NiFePa2O8 [I-4]
functional: r2SCAN+U shifted to the HSE06 gap
calculated optical absorption onset relative to E<sub>g</sub>: 0.20 eV
direct-transition absorption onset at α = 10 × 10⁴ cm⁻¹: 2.84 eV
optical absorption coefficient for vertical transitions at a wavelength of 589 nm: 0.00 per μm
theoretical maximum power conversion efficiency of a 0.5 μm thick solar cell from direct absorption: 9.3 %